Calculated properties

## strontium palladium silicide (SrPd<sub>2</sub>Si<sub>2</sub>), (100)-cut slab, with a thickness of about 8 Å
HISS+SOC results
electron work function: 3.81 eV

## ZrMo<sub>2</sub>O<sub>8</sub> (zirconium(IV) molybdate) (P-3m1)
HSE06+D3(BJ) results
computed largest spacing between adjacent energy levels near the Fermi level: 4.613 eV
computed energy of the lowest unoccupied state relative to the highest occupied state: 4.613 eV

## intermetallic Pt<sub>2</sub>NiCu<sub>9</sub> (P-3m1), (0001) face, 6.3 Å thick film
GGA-PBEsol results
remark: doubtful
electron work function: 5.13 eV

## RhPoBr (C2/m), sheet, 1 layer
rVV10 results
computed band-gap energy: 0.98 eV

## intermetallic Y<sub>3</sub>Sc<sub>2</sub> (C2/c), (001) face, 8.3 Å thick film
N12 results
computed band-gap energy: 0.00 eV

## silver copper gallium selenide (AgCuGa<sub>2</sub>Se<sub>4</sub>) (I-4)
B3LYP results
Voigt–Reuss–Hill shear modulus: 24.39 GPa
VRH Young's modulus: 63.21 GPa
second-order elastic constant C<sub>11</sub>: 72.74 GPa
second-order elastic constant C<sub>12</sub>: 39.75 GPa
second-order elastic constant C<sub>13</sub>: 41.79 GPa
second-order elastic constant C<sub>33</sub>: 71.78 GPa

## La<sub>6</sub>Ni<sub>4</sub>N<sub>6</sub>SbP<sub>3</sub> (Amm2)
r²SCAN results
formation energy from the elements: -1.24 eV per atom

## beryllium mercury telluride (BeHg<sub>2</sub>Te<sub>3</sub>) (Cmc2<sub>1</sub>)
GGA-PBEsol results
remark: without LO-TO splitting
maximum zone-center phonon frequency (no LO-TO splitting): 448 1/cm

## intermetallic PtCu<sub>3</sub> (I4/mmm), (100) face, 5.6 Å thick film
GGA-PBEsol results
surface formation energy: 1.98 J/m2

## Sn3GeO8 (Cm), neutral Sn vacancy (site 2 of 3), 36-atom cell, from the pure elements
r²SCAN+D3(BJ) results
remark: doubtful: it includes the strain energy of another functional's geometry
E<sub>f</sub>: 12.08 eV

## SrSeO<sub>4</sub> (strontium selenate) (I4<sub>1</sub>/a)
HSE results
computed band-gap energy: 5.89 eV

## MnAu14Ge (Amm2)
HSE results
density of states N(E) averaged over approximately E<sub>F</sub> ± 0.4 eV: 0.284 states/eV per atom
spin polarisation near the Fermi level: -1.34 %
maximum local spin moment: 4.512 μ_B